DFT results

- MgAuGa [P-62m]: r²SCAN flat-surface solar absorptance 28 %, plasmonic quality factor −ε1/ε2 at 300 nm 1.09, R(300 nm) 64 %, T_vis (daylight, 10 nm thick film) 23 %, difference in reflectivity between polarization directions at a wavelength of 300 nm 6 points, second-highest principal plasma energy divided by the highest 0.87
- CsRbSe [P4/nmm]: PBEsol, with HSE06's band energies relative contribution of acoustic phonons to the resistivity for conduction electrons, to the nearest 5 per cent 0.0 %, basal-plane electron mobility (tetragonal, trigonal or hexagonal crystal) 45 cm² V⁻¹ s⁻¹
- GePN3 [Cc]: r²SCAN V/N 12.0 A^3/atom
- CsHf(OH)5 [Cm]: r²SCAN ρ_calc 4.85 g/cm3, E_hull (compound itself excluded from the hull) 42 meV atom⁻¹, cohesive energy of the solid 4.57 eV atom⁻¹
- Ba2MgP2 [Ibam]: r2SCAN+rVV10 ρ_calc 4.04 g/cm3, E_hull (compound itself excluded from the hull) -18 meV atom⁻¹, cohesive energy of the solid 3.89 eV atom⁻¹
- K3PtAu2 [Cmcm]: r2SCAN+rVV10, for the best-conducting or the mean polarisation Epl of the lowest plasmon mode (best-conducting or average polarization) 5.42 eV
- BiCd2O2(AsO4) [Cmc21]: HSE06 with spin-orbit coupling HSE06+SOC band gap 3.77 eV, VBM spin splitting (HSE06) 0.000 meV, αR (VBM, HSE06) 0.01 eV Å, CB-edge spin splitting Δc from HSE06 48 meV, ΔE_valley (VBM, HSE06) 0.000 meV, Eg^dir − Eg (HSE06+SOC) 0.03 eV
- lithium thiogallate (LiGaS2) [I-42d]: GGA-PBEsol net magnetic moment μ 0.00 Bohr magnetons per atom
- K2(BF4)F [P2_1/c]: r2SCAN+rVV10 ρ_calc 2.69 g/cm3, E_hull (compound itself excluded from the hull) 23 meV atom⁻¹, cohesive energy of the solid 4.76 eV atom⁻¹
- Tl3Se2 [R-3m]: r²SCAN heat of formation -0.40 eV atom⁻¹
- TlRaLaBr6 [P-6]: r2SCAN+rVV10 V/N 32.0 A^3/atom
- Ca3Ge3Te2S4 [P-3m1]: r²SCAN ρ_calc 4.19 g/cm3, E_hull (compound itself excluded from the hull) 101 meV atom⁻¹, cohesive energy of the solid 4.06 eV atom⁻¹